Computed values

[r2SCAN+U] sodium silver copper oxide Na2AgCu3O6 in P-1: calculated energy band gap = 0.00 eV
[DFT (r2SCAN)] BP7O10N6 in P1: modulus of elasticity in shear = 59 GPa, Young's modulus = 134 GPa
[r2SCAN+rVV10] LiGe3N4 in Aea2: incompressibility = 132 GPa
[r2SCAN+rVV10] Li2GeSe3 in Cmc21: modulus of elasticity in shear = 13 GPa, Young's modulus = 35 GPa